Computed values

According to ωB97M(2)//PBE0-D3(BJ), the gas-phase reaction Se(NEt2)2 → Se(NHEt)(NEt2) + C2H4 (remark: not checked against measurements) has a ΔH_298K for the reaction of 80.5 kJ mol⁻¹.

According to binary-encounter-Bethe (BEB) theory on Hartree-Fock orbitals with an ωB97M-V threshold, gaseous Te(iPr)F (name: fluoro(isopropyl)tellurium) (remark: not checked against measurements) has a peak electron-impact total ionization cross section (TICS) of 13.3 Å² and an electron kinetic energy at the ionisation cross-section peak (E_peak) of 73 eV.

According to r2SCAN-D4//PBE0-D3(BJ), the gas-phase reaction AlH(NMe2)2 → Al(NMe2)2 + H (remark: not checked against measurements) has a bond dissociation enthalpy, ΔH_298 of 346.1 kJ mol⁻¹.

At the RPBE on rescaled rev-vdW-DF2 geometries level, Cu in place of one Si atom 1.6 Å below the Ni/Si-terminated NiSi(010) surface (axes b < a < c) (remark: the same calculation in rev-vdW-DF2 missed its lab check on pure metals) shows a substitution energy of Cu for Si relative to bulk Cu and bulk Si of 1.15 eV and an E_segr from a like site at 5.0 Å depth to this site (negative if exothermic) of -0.03 eV.

According to HSE06 (relaxed in HSE06), N on O's site in amorphous InGaZnO4 (at an O site originally bonded to Ga at 1.92 Å, Zn at 2.00 Å, Ga at 2.11 Å, In at 2.25 Å) (remark: a learned potential made the glass; not checked against measurements, and a related check on crystals missed; one site in one model) has a (1+/0) CTL below the CBM of 0.89 eV, a (0/1-) CTL below the CBM of 1.19 eV, a (1+/1-) CTL above the VBM of 1.42 eV, a (1+/0) CTL above the VBM of 1.57 eV and a (0/1-) CTL above the VBM of 1.26 eV.

At the ωB97M-V//ωB97X-D3(BJ) level, the gas-phase dissociation Mo(NtBu)2Br⁻ → Mo(NtBu)Br⁻ + NtBu (remark: not checked against measurements; far from the other functionals) shows an energy change on dissociation at 0 K of 4.67 eV.

At the LDA level, a (100) TiO2/ZrO2 SL (anatase) (2 and 1 cation planes in turn, stress-free, space group C2/m, the ideal anatase cell's axes) (remark: the same calculation in r2SCAN+rVV10 missed its lab check) shows an ω_soft (E ∥ a) of 172 1/cm, a soft TO mode frequency for E ∥ b of 212 1/cm, a soft phonon frequency for polarization along c of 301 1/cm, a soft-mode share of the a-axis lattice permittivity of 0.10, a ratio of the soft-mode dielectric strength to the ionic permittivity along b of 0.75 and a proportion of the ionic dielectric response along c arising from the soft phonon of 0.61.

According to LAK on r2SCAN geometries, a Zn atom (neighbours O at 1.97, 2.01, 2.03 and 2.49 Å; H at 1.66 Å; nearest metal Zn at 3.04 Å; 1.66 Å from the defect) at an O vacancy holding two H (charge 0; as two H on metals; the missing O was bonded to 1 In, 1 Ga and 2 Zn; nearest metals In at 1.9 Å, Ga at 2.0 Å, Zn at 2.1 Å, Zn at 2.2 Å and Zn at 3.6 Å) in amorphous multicomponent oxide with In, Ga and Zn cations in a mole ratio of 2:1:1 (remark: such values missed their lab check; a learned potential made the glass; the sign means little, as η is near 1) has a C_Q (e²qQ/h) of ⁶⁷Zn of -18.3 MHz and a η (EFG) of 0.93.

According to rev-vdW-DF2//r2SCAN+rVV10, (cyclopentadienyl)tris(dimethylamido)hafnium adsorbed on a full inhibitor layer of ethanethiol (bound by EtSH → C2H5S* + ½ H2; 6.1 per nm²), less one molecule per cell, on clean copper (111) surface (1.48 nm² cell) (remark: not checked against measurements) has a non-dissociative adsorption energy (negative if bound) of -0.58 eV.

At the PBEsol at r2SCAN's lattice level, Au on a lattice site paired with B on a lattice site in c-Si (charge 0, Cs but nearly C3v symmetry, local vibrational mode: the 2nd highest of 2) (remark: the ground state's spin is unsure; another spin is lower in r2SCAN) shows a harmonic vibrational frequency (64-site supercell, single k-point) of 632 1/cm.

According to optB88-vdW//rev-vdW-DF2, the reaction H2* → 2 H* on Si-terminated TiSi(210) (axes b < c < a) (remark: the same calculation in rev-vdW-DF2 missed its lab check) has an activation barrier relative to the adsorbed reactant of 0.67 eV and a transition-state energy relative to the gas-phase reactant of 0.31 eV.

According to BEEF-vdW on rescaled rev-vdW-DF2 geometries, one Mg atom replacing one Si atom 4.5 Å under the Si-terminated (111) face of CoSi2 (remark: the same calculation in rev-vdW-DF2 missed its lab check on pure metals; the thin clean slab is slightly more stable with its upper planes slid) has a substitution energy of Mg for Si relative to bulk Mg and bulk Si of 1.22 eV and an E_segr from a like site at 6.1 Å depth to this site (negative if exothermic) of 0.01 eV.

According to TASK, near-interfacial H_i defect in an a-Al2O3/a-InGaZnO4 stack (5.2 Å into the amorphous Al2O3 from interface 2, bonded to 1 O at charge +1, bonded to 1 Al at charge -1) (remark: one site in one model; shallow levels aren't counted) has a stable charge state q for any E_F in the a-InGaZnO4 gap of 1 e.

According to HSE06 (relaxed in HSE06), V_OH defect (one H inside an O vacancy) in a-In-Ga-Zn-O with In:Ga:Zn = 2:1:3 (mean over sites) (remark: a learned potential made the glass; not checked against measurements; in r2SCAN it would probably ionise first at some sites) has a lowest single-jump barrier, M–H → M′–H, charge +1 of 1.75 eV and a lowest activation energy for one-step transfer of H from metal to oxygen forming OH, charge +1 of 1.30 eV.

At the B3LYP-D4/C-PCM with 12 explicit outer waters level, the monoanion [Nb(C6H5O7)(OH)3]⁻ in water solution (octahedral, singlet, ligand bound by 1 alcohol O and 2 carboxyl O, protonated at carboxyl O; ligand, in any protonation state: citrate) shows a mean bond length from Nb to the ligand's alcohol O of 1.957 Å, an average Nb–O(carboxyl) bond length of 2.231 angstrom, a mean bond length ⟨Nb–OH⟩ of 1.895 angstrom, a number of hydrogen bonds donated to outer-sphere water molecules of 3 and a no. of H-bonds accepted from outer H₂O of 8.

According to r2SCAN, a Ga atom (with a share of the trapped electrons; neighbours O at 1.92, 1.95 and 2.20 Å; nearest metal Ga at 2.81 Å; 1.52 Å from the defect) at an O vacancy holding one H (charge -1; as H on metal; the missing O was bonded to 1 In and 3 Ga; nearest metals Ga at 1.5 Å, Ga at 2.1 Å, Ga at 2.1 Å, In at 2.3 Å and In at 3.5 Å) in amorphous In-Ga-O with In:Ga = 1:5 (remark: not checked against measurements; a learned potential made the glass; metals trap two of the electrons, and in HSE06 such forms are almost never as stable as charge +1; without the cell's charged background, about 0.2 eV higher per unit of positive charge; with the core hole its sign may differ) has an initial-state gallium 1s core-electron binding energy minus its mean value in the film without defects of 0.11 eV and an initial-state chemical shift of the Ga 1s XPS binding energy from the same atom's defect-free value of -0.38 eV.

According to ωB97M-V/SMD//B3LYP-D4, the aqueous cleavage of the Ge-Ge bond of GeH2(GeH3)-GeH3 (a cluster model of germanium) by F⁻ with NH4⁺ (3 further explicit waters, etchant at 1 mol/L, its parts already together, an alternative to the lowest path found, direct path with no adduct) (remark: this method missed its lab check; rough, as a constrained structure stands in for a saddle; ωB97M-V's barriers for Ge and SiGe are far above those from measured etch rates) has a Gibbs energy of activation at 25 °C taken as the largest increase from the reactants or any preceding minimum of 169.6 kJ mol⁻¹.

At the LAK on r2SCAN geometries level, a Zn atom (bonded to 4 O; 3.52 Å from the defect) at an O vacancy holding one H (charge +1; as H on metal; the missing O was bonded to 2 Ga and 1 Zn; nearest metals Ga at 1.8 Å, Ga at 2.1 Å, Ga at 3.2 Å, Zn at 3.4 Å and Zn at 3.4 Å) in amorphous multicomponent oxide with In, Ga and Zn cations in a mole ratio of 1:1:2 (remark: such values missed their lab check; a learned potential made the glass; includes a lasting rearrangement of the glass) shows a C_Q (e²qQ/h) of ⁶⁷Zn of -18.4 MHz.

According to HSE06-D3(BJ)//r2SCAN+rVV10, the reaction O-H* + MoCl5 → O-MoCl4* + HCl at a full inhibitor layer of CF3C2H4SH (bound by CF3C2H4SH + OH* → C3H4SF3* + H2O; 2.7 per nm²), less one molecule per cell, on a-Al2O3 with a surface OH coverage of 7.2 per nm² (1.11 nm² cell) (remark: not checked against measurements; an unconfirmed saddle; its electronic state is in doubt; one patch of a glass that a learned potential made; the slab has a lower form) has an E_TS relative to the separated reactants of -0.44 eV, an activation energy from the adsorbed state of 1.59 eV and an inhibitor-induced shift in transition-state energy (inhibited minus uninhibited surface, each at its best site) of 1.00 eV.

According to r2SCAN+rVV10, a short-circuited TiN(111)/AlN(0001)/TiN(111) capacitor with a wurtzite film and Ti-terminated electrodes (8 cation planes thick, rock-salt TiN strained to fit the film, abrupt single-domain model, planes counted from the interface that the polarization points away from) (remark: not checked against measurements) has an out-of-plane component of the cation–anion relative polar displacement for cation layer 1 of 0.58 angstrom, an out-of-plane component of the cation–anion relative polar displacement for cation layer 2 of 0.59 angstrom, an out-of-plane component of the cation–anion relative polar displacement for cation layer 3 of 0.59 angstrom, an out-of-plane component of the cation–anion relative polar displacement for cation layer 4 of 0.59 angstrom, an out-of-plane component of the cation–anion relative polar displacement for cation layer 5 of 0.59 angstrom and an out-of-plane component of the cation–anion relative polar displacement for cation layer 6 of 0.59 angstrom.

According to harmonic transition-state theory on optB88-vdW//rev-vdW-DF2, CH3CHCH2* → CH2CHCH2* + H* on Rh(111) already carrying 9.9 × 10¹⁴ CO/cm² (1.01 nm² cell) (remark: the same calculation in rev-vdW-DF2 missed its lab check on clean surfaces' barriers) has a log₁₀ of the forward rate constant k_f (s⁻¹) at 200 °C of 9.4, a log₁₀ of the forward rate constant k_f (s⁻¹) at 300 °C of 9.9, a log₁₀ of the forward rate constant k_f (s⁻¹) at 400 °C of 10.3 and a log10 of the reverse rate coefficient in s⁻¹ per surface site at 300 °C, for unit coverages of the reacting species of 8.1.

At the LC-ωPBE-D3(BJ)/SMD//B3LYP-D4 with no outer waters level, the aqueous conversion of [In(C3H2O4)2(H2O)2]⁻ (octahedral, singlet, ligand bound by 4 carboxyl O) to [In(C3H2O4)(C3H3O4)(OH)(H2O)2]⁻ (octahedral, singlet, ligand bound by 3 carboxyl O, protonated at carboxyl O) (balanced by liquid water; ligand, in any protonation state: malonate) (remark: not checked against measurements; a structure keeps a stray imaginary mode) shows a ΔG°(25 °C) of 33.3 kJ mol⁻¹.

According to HSE06 (relaxed in HSE06) + transition-state theory with r2SCAN prefactors, interstitial H in amorphous In2O3 (mean over samples) (remark: a learned potential made the glass; the activation energy is too high, to judge by measurements) has a log10 D_eff [cm²/s] (T = 100 °C, E_F = CBM, trapping at q = -1) of -18.1, a log10 D_eff [cm²/s] (T = 200 °C, E_F = CBM, trapping at q = -1) of -14.6, a log10 D_eff [cm²/s] (T = 300 °C, E_F = CBM, trapping at q = -1) of -12.3 and a log10 D_eff [cm²/s] (T = 400 °C, E_F = CBM, trapping at q = -1) of -10.7.

According to LAK on r2SCAN geometries, an O atom (bonded to 3 In and 2 Zn at 2.10 to 2.49 Å) in amorphous In-Ga-Zn oxide (In:Ga:Zn = 5:1:3) (defect-free, quenched sample 2) (remark: such values missed their lab check; a learned potential made the glass) has a C_Q(¹⁷O) of 1.25 MHz.